DFT results

| compound | symmetry | system | theory | remark | result |
|---|---|---|---|---|---|
| TaNb2AlB8 | P6/mmm | V substituting for Ta, 1 in 4 | HSE06 | - | electronic density of states near the Fermi level (within about 0.4 eV) 0.224 states/eV per atom |
| PuCl3 | P63/m, #176 | (0001) surface, 10.4 Å thick film | LDA+U+SOC | - | highest spin magnetic moment among all atomic sites 4.616 Bohr magnetons; maximum absolute local orbital moment 4.189 Bohr magnetons |
| BiZr2Sc | Cmcm, #63 | - | PBEsol | without LO-TO splitting | highest-frequency Γ mode without LO–TO splitting 220 cm⁻¹ |
| AlTiRh6 | Pmm2, #25 | - | r2SCAN | - | volume 13.9 A^3/atom |
| ordered YHf1.5Ti0.5Rh3 | I4mm, #107 | - | r2SCAN | - | formation enthalpy -0.91 eV atom⁻¹ |
| Sn2In3AgS8 | R3m, #160 | Te_S (next to 1 Ag, 2 In and 1 Sn), 1 in every 16 substituted | PBEsol | - | electronic density of states near the Fermi level (within about 0.4 eV) 0.149 states/eV per atom |
| Hf2TiW2N5 | Imm2, #44 | - | SevenNet-0 (machine-learned potential) | - | formation enthalpy -1.04 eV atom⁻¹ |
| Ga8As3Sb5 | Pm | neutral Sb vacancy (site 1 of 5), 32-atom cell, from the pure elements | GAM | doubtful: it includes the strain energy of another functional's geometry | E_f 1.76 eV |